Calculated properties

PET-OMat-S (machine-learned potential) gives Al substituting for Si (9-fold site) in Zr5Si3 in Fmmm (1 in 12) a substitution energy of 1.49 eV.

HSE06 predicts that a Cd_{Au} center in InAuPdLa in R3m (substituted fraction x = 1/8) has a density of states within about 0.4 eV of the Fermi level of 0.465 states/eV per atom.

BEEF-vdW predicts that a neutral V_{Al} center (site 2 of 4) in Al4GaP2As3 in Imm2 (30-site supercell) (remark: doubtful: the moment doesn't fit the electron count, so bands are partly filled on this k-mesh) has a computed widest gap near the Fermi level of 1.380 eV and a computed gap between filled and empty levels of 0.000 eV.

PET-OMat-S (machine-learned potential) gives PtMo2Ti3 in P4/mmm (remark: without LO-TO splitting) a highest zone-center phonon frequency of 273 cm-1.

MACE-MPA-0 (machine-learned potential) predicts that AuMn4C2As in P-6m2 has a formation energy of -0.07 eV/atom.

HSE06 predicts that a Sn_{Ni} center (site 1 of 2) in Ni4BaO8 in R-3m (substituted fraction x = 1/8) (remark: doubtful: it includes the strain energy of another functional's geometry) has a substitution energy of -2.73 eV.

HISS gives MnNb2Si2(100) surface in P4/mbm (12.6 Å slab) (remark: not the ground state) a computed band gap of 0.00 eV.

PBEsol gives HfVAu4 in P4/mmm a density of states within about 0.2 eV of the Fermi level of 0.806 states/eV per atom, a spin polarisation near the Fermi level of 59.28 %, a shear modulus (Hill average) of 46.68 GPa, a Young's modulus (Hill average) of 128.3 GPa, an elastic constant C11 of 186.1 GPa and an elastic constant C12 of 174.0 GPa.

LDA gives the (010) surface of Mg2GaGe in P21/m (6.0 Å film) a density of states within about 0.2 eV of the Fermi level of 0.322 states/eV per atom.

PET-OMat-S (machine-learned potential) gives Ir2MnHf(110) surface in Fm-3m (4.4 Å slab) a surface energy of 1.69 J/m2.

SCAN+rVV10 gives Sn2RhCa(001) surface in Cmcm (11.2 Å slab) a density of states within about 0.2 eV of the Fermi level of 0.464 states/eV per atom.

PBEsol gives Al3GaInP5 in Imm2 a computed smallest direct gap of 1.439 eV.

rMS-RPBEl predicts that MgLaInSiO6 in I-4 (remark: doubtful: the cell and its end members may not have kept one structure) has an energy of mixing from MgLa2SiO6 and MgIn2SiO6 in the I4/m structure of 8.510 meV/atom.

HISS+SOC predicts that a Te_{Se} center (site 2 of 3) in a sheet of Mo2SSe3 (substituted fraction x = 1/18) has a computed widest gap near the Fermi level of 1.970 eV and a computed gap between filled and empty levels of 1.970 eV.

r2SCAN predicts that S substituting for As (site 3 of 6) in In2GaAs3 in Pm (1 in 12) has a lattice constant a of 7.356 Å, a lattice constant b of 4.218 Å, a lattice constant c of 10.31 Å, a mean distance from the doped site to its 4 nearest neighbours of 2.617 Å and a change in volume per atom of 0.624 %.

r²SCAN+D3(BJ) predicts that a sheet of InAlCl6 in C2 (4 layers) has a computed band gap of 4.45 eV.

SevenNet-l3i5+D3(BJ) (machine-learned potential) predicts that the (100) surface of RbKPtTe2 in Imm2 (10.0 Å film) has a surface energy of 0.76 J/m2.

GAM predicts that a neutral V_{Ni} center in Ni2LaGeN in C2/c (30-site supercell) has a density of states within about 0.4 eV of the Fermi level of 0.661 states/eV per atom.

LDA predicts that a neutral Te_{i} center in Zn3CdS3Te in Cm (32-atom simulation cell, with respect to the elemental phases) (remark: doubtful: it includes the strain energy of another functional's geometry) has a formation energy of 1.55 eV.

OFR2 predicts that Co3FeB4 in Cmc2_1 has a density of states within about 0.4 eV of the Fermi level of 0.650 states/eV per atom, a spin polarisation near the Fermi level of -32.08 % and a largest spin moment on one atom of 0.688 μB.

MS-PBEl predicts that Sr2Au in Pnnm has a density of states within about 0.2 eV of the Fermi level of 0.594 states/eV per atom.

PBEsol predicts that Sn2Pd6Si in P-62m has a bulk modulus of 168 GPa.

HSE06+D3(BJ) predicts that a sheet of W2S3Te in C2/m (1 layer) (remark: doubtful: it includes the strain energy of another functional's geometry) has a formation energy of -0.58 eV/atom.

TM predicts that HfBe2 in P6/mmm has a density of states within about 0.2 eV of the Fermi level of 0.520 states/eV per atom and a mean Fermi velocity of 5.165 10⁵ m/s.

MS-PBEl gives InKSbH(11-20) surface in R3m (6.8 Å slab) (remark: doubtful: it includes the strain energy of another functional's geometry) a surface energy of 0.35 J/m2.

r2SCAN predicts that Ga substituting for Zn in Sr4Zn in Pm-3m (1 in 8) has a density of states within about 0.4 eV of the Fermi level of 1.253 states/eV per atom.

PBEsol gives Co substituting for Al (11-fold site) in IrAl3 in P63/mmc (16.7% Co) a density of states within about 0.4 eV of the Fermi level of 0.530 states/eV per atom.

r²SCAN+D3(BJ) predicts that a Ba_{Cs} center in MoCs2F6 in P-3m1 (substituted fraction x = 1/6) (remark: doubtful: the cell's symmetry or starting geometry may have kept it from a lower structure) has a largest spin moment on one atom of 1.479 μB.

SevenNet-0 (machine-learned potential) gives a neutral H_{i} center in Al4Ni2CoTi in P4/mmm (32-atom simulation cell, with respect to the elemental phases) a formation energy of 0.05 eV.

GAM predicts that a neutral V_{I} center (next to 3 Ge) in a sheet of SrGe2I6 (27-site supercell) has an electron affinity of 4.17 eV.

PBEsol predicts that ZnLiNaO2 in C2/m has a lowest optical phonon at the zone centre (negative if imaginary) of 76.06 cm⁻¹.

SevenNet-0 (machine-learned potential) predicts that a neutral H_{i} center in TiBaF5 in C2/c (42-atom simulation cell, with respect to the elemental phases) has a formation energy of 0.08 eV.